Computed values

We ran transition-state theory on optB88-vdW//r2SCAN+rVV10 on the reaction Cl* + Hf(NEtMe)4 → NEtMe* + HfCl(NEtMe)3 (Hf(NEtMe)4 = tetrakis(ethylmethylamido)hafnium) on (-111) facet of monoclinic HfO2 bearing 2.3 terminal and 6.9 bridging chlorine atoms per square nanometer (lateral cell area 1.31 nm², under 10 Pa of gas) (remark: not checked against measurements; includes the strain of a crowded layer) and found that its Arrhenius activation energy of desorption of the gaseous product (250 °C) is 0.92 eV and its log10 of the rate constant of desorption of the gaseous product in s⁻¹ (250 °C) is 8.6.